Computed values

La2Ni4GaSi3 (P-4m2, #115), neutral vacancy on the Si sublattice (VSi) (4-fold site), 30-atom cell, chemical potentials of the pure elements
functional: DFT-r2SCAN
formation energy: 2.6 eV

Ba2MgAu4Si3 (P-4m2, #115), neutral Mg antisite on the Si site (MgSi) (4-fold site), 40-atom cell, chemical potentials of the pure elements
functional: DFT-PBEsol
formation energy: 0.1 eV

BaPdP (P213, #198), neutral interstitial C (C_i), 24-atom cell, chemical potentials of the pure elements
functional: r2SCAN-L
remark: doubtful: it includes the strain energy of another functional's geometry
formation energy: 2.5 eV

SnSi8C (Cm, #8), neutral vacancy on the Si sublattice (VSi) (site 1 of 8), 30-atom cell, chemical potentials of the pure elements
functional: PET-MAD-S 1.6 (machine-learned potential)
formation energy: 1.2 eV